First-principles data

La6SbBi5 (C2/m), (010) surface, 6.9 Å film; r²SCAN+D4 (remark: doubtful: it includes the strain energy of another functional's geometry); surface energy 1.07 J/m²
CaRh2Si2 (I4/mmm, #139), silicon-site aluminum (Al_Si), 1 out of 10; DFT-PBEsol; density of states within about 0.4 eV of the Fermi level 0.354 states/eV per atom
InAl3P2As2 (Cm), (010) surface, 10.0 Å film; DFT (LDA) (remark: doubtful: it includes the strain energy of another functional's geometry); surface energy 0.92 J/m²
Pt2Ag3(101) surface (I4/mmm, #139), 5.5 Å thick layer; r²SCAN+SOC; computed band gap 0.00 eV
CoNi2Al2 (I4/mmm, #139); DFT-PBEsol; elastic constant C44 142.8 GPa; Poisson's ratio (Hill average) 0.287; longitudinal speed of sound in a polycrystal 6.823 km/s; transverse speed of sound in a polycrystal 3.729 km/s; elastic Debye temperature 552.8 K
MgBi2O4(010) surface (C2/m, #12), 8.4 Å thick layer; PBEsol+D3(BJ); electron affinity 3.17 eV
VPtSe3Te, isolated sheet; N12-SX; largest spin moment on one atom 1.136 μB
V8Pt (I4/mmm), (101) surface, 11.4 Å film; optB88-vdW; work function 3.38 eV
NaLa2NbO6 (R3); DFT-PBEsol; lattice constant a 5.825 Å; lattice constant c 14.32 Å
HfSeHBr (R3m, #160), isolated sheet, 2-layer slab; DFT (LDA) (remark: doubtful); electron affinity 5.52 eV
Na3GaI4 (I4/mmm), (100) surface, 6.4 Å film; HSE12; ionization potential 5.66 eV
TiNiAl2 (P3m1, #156); PET-OMat-S (machine-learned potential) (remark: without LO-TO splitting); highest zone-center phonon frequency 348 cm⁻¹
BaGa (I4/mmm); DFT-HSE06; computed band gap 0.00 eV
Hf2NiC (Cmcm), (001) surface, 8.4 Å film; DFT-PBEsol; surface energy 2.74 J/m²
wolframite-type MgWO4 (P2/c), Re substituting for Mg, 1 in 4; r²SCAN+rVV10; net spin moment of the cell 1 μB; largest spin moment on one atom 1.021 μB
MgCd4S5 (R3m); MACE-MPA-0 (machine-learned potential); shear modulus (Hill average) 14.83 GPa; Young's modulus (Hill average) 40.64 GPa; elastic constant C11 79.02 GPa; elastic constant C12 41.85 GPa; elastic constant C13 35.55 GPa; elastic constant C33 84.67 GPa
Hg3S2Se (Cm, #8), neutral selenium vacancy (V_Se), 36-site supercell, all Δμ = 0 relative to the elemental phases; DFT-HSE06 (remark: doubtful: it includes the strain energy of another functional's geometry); formation energy 1.79 eV
Cs2FeH4 (I4/mmm, #139); DFT (LDA); largest spin moment on one atom 1.993 μB
Hf6GaSb2 (P-62m, #189); DFT-r2SCAN; lattice constant a 7.509 Å; lattice constant c 3.888 Å
Sc5S2(110) surface (C2/c, #15), 11.0 Å thick layer; DFT-PBEsol; density of states within about 0.2 eV of the Fermi level 1.152 states/eV per atom
Mg3CdZn2O6 (C222, #21); DFT-HSE06; computed widest gap near the Fermi level 3.189 eV; computed gap between filled and empty levels 3.189 eV
Pb7S5Se2 (I4/mmm), neutral S vacancy (site 1 of 3), 28-atom cell, from the pure elements; DFT (LDA); formation energy 2.23 eV
Au5Cu4Ga2(001) surface (C2/m, #12), 9.6 Å thick layer; r²SCAN-L (remark: doubtful: it includes the strain energy of another functional's geometry); surface energy 0.69 J/m²
BaClBr (Pnma, #62), neutral chlorine-on-bromine antisite (Cl_Br), 24-site supercell, all Δμ = 0 relative to the elemental phases; DFT-PBEsol; formation energy -0.39 eV
Au3Cu (Pm-3m, #221); AM05; density of states within about 0.4 eV of the Fermi level 0.294 states/eV per atom
mu-phase Ta7Ni6(10-11) surface, 12.5 Å thick layer; DFT-PBEsol; work function 4.38 eV
BaSrTlInI6 (R3, #146); MS2; computed band gap 3.24 eV
Ag5Cu2 (C2/m), (100) surface, 9.5 Å film; N12; work function 3.98 eV
Y2Sc3In2N7 (I4mm, #107), nitrogen-site carbon (C_N) (next to 1 In and 5 Sc), 7.14% C substitution; SCAN+rVV10 (remark: doubtful); net spin moment of the cell 0.402 μB; largest spin moment on one atom 0.088 μB
MgCd4Hg3S8 (P3m1), Sb substituting for Hg (site 3 of 3), 1 in 9; DFT-PBEsol; substitution energy 1.35 eV
H-phase Ti2AlN, aluminum-site rhodium (Rh_Al), 12.5% Rh substitution; N12; density of states within about 0.4 eV of the Fermi level 0.494 states/eV per atom
NaScAs2O7 (C2, #5); DFT-HSE06; computed band gap 5.81 eV